| Crystal | Symmetry | Case | Theory | Remark | Substitution energy [eV] |
|---|---|---|---|---|---|
| 2H-SnS₂ | - | Ge substituting for Sn (Ge(Sn)), 1 out of 9 | r2SCAN+rVV10 | - | 0.9 |
| Hf₂GaAs₃ | P4̄m2, tetragonal | Hg substituting for Ga (Hg(Ga)), 1 out of 8 | HSE06 | doubtful: it includes the strain energy of another functional's geometry | 1.2 |
| In4N2PAs | P-42m | S substituting for P, 1 in 4 | HSE06 | doubtful: it includes the strain energy of another functional's geometry | -1.0 |
| Au3Ag7In2 | P2/m | Sn substituting for In, 1 in 4 | PBEsol | - | 0.0 |
| PbCd₂STe₂ | P3m1, trigonal | Zn substituting for Cd (Zn(Cd)) (next to 4 Te), 1 out of 8 | optPBE-vdW | - | 0.0 |
| Ga₄VO₈ | C2/m, monoclinic | Si substituting for Ga (Si(Ga)) (4-fold site), 1 out of 8 | r2SCAN | - | -2.1 |
| Cd₃Zn₃Se₂Te₄ | P3m1, trigonal | Ga substituting for Cd (Ga(Cd)) (site 1 of 3), 1 out of 12 | HSE06 | - | 1.1 |
| ordered Mg₀.₅Zn₀.₅Se | Cm, monoclinic | Cd substituting for Zn (Cd(Zn)) (site 1 of 4), 1 out of 8 | mBEEF | doubtful: it includes the strain energy of another functional's geometry | 0.1 |
| CdZn₅S₄Te₂ | P3m1, trigonal | As substituting for S (As(S)) (site 4 of 4), 1 out of 16 | r2SCAN | - | 2.3 |
| In₃Ga₂AlAs₆ | Pm, monoclinic | Er substituting for Al (Er(Al)), 1 out of 4 | PBEsol | - | -0.3 |
| Cd5Zn3S7Se | P3m1 | Cl substituting for S (site 5 of 7), 1 in 21 | r2SCAN+rVV10 | - | 1.2 |
| MgHg₂S₃ | Imm2, orthorhombic | Ga substituting for Hg (Ga(Hg)), 1 out of 10 | r2SCAN | - | -0.6 |
| Ba2Hg | I4/mmm | Ga substituting for Hg, 1 in 9 | rev-vdW-DF2 | - | 0.2 |
| NaLa₂TaO₆ | R3, rhombohedral | F substituting for O (F(O)) (site 1 of 2), 1 out of 24 | PBEsol | - | 0.9 |
| Y₂Ir₃GaSi₄ | P4̄m2, tetragonal | Al substituting for Ga (Al(Ga)), 1 out of 4 | HSE06 | - | -0.6 |
| In₅Ga₂As₃Sb₄ | Cm, monoclinic | Ge substituting for Ga (Ge(Ga)) (next to 1 As and 3 Sb), 1 out of 6 | PET-OMAD-S (machine-learned potential) | - | 0.7 |
| ScZr3Pd12 | P4/mmm | In substituting for Pd (site 4 of 5), 1 in 24 | PBEsol | - | 1.7 |
| CaNiF₆ | R3̄, rhombohedral | O substituting for F (O(F)), 1 out of 24 | HSE06 | - | 3.1 |
| scheelite-type CaMoO4 | I41/a | Pd substituting for Ca, 1 in 4 | r2SCAN | - | 8.3 |
| ZrNiSi₂ | Cmcm, orthorhombic | Cu substituting for Ni (Cu(Ni)), 1 out of 8 | r2SCAN | - | 1.4 |
| chalcopyrite ZnSnP2 | I-42d | Cu substituting for Sn, 1 in 8 | PBEsol | doubtful | 1.6 |
| YNiP₂ | I4̄m2, tetragonal | Te substituting for P (Te(P)), 1 out of 18 | GAM | - | 1.3 |
| Rb2TeO4 | I4/mmm | N substituting for O (next to 2 Te), 1 in 20 | HSE06 | - | 4.7 |
| CaNi₅In | C2/m, monoclinic | Ag substituting for Ni (Ag(Ni)) (6-fold site), 1 out of 30 | MACE-MPA-0 (machine-learned potential) | - | 0.4 |